Simulation summary

We ran HSE06 on vanadium (V, which isn't a vacancy) on Si's site next to interstitial H in 4H-SiC in P63mc (4H polytype, charge -1, spin 1/2, on the hexagonal site of Si, about Cs symmetry, nucleus: Si with 4 C at 1.85 to 1.89 Å, 3.09 Å from the atom with the most spin, mean of 2 alike) (remark: a mean over unlike nuclei or directions; the isotropic part lacks core polarization) and found that its isotropic hyperfine constant a(²⁹Si) is -16.1 MHz and its axial component b of the ²⁹Si hyperfine tensor (A∥ = a + 2b) is -1.12 MHz.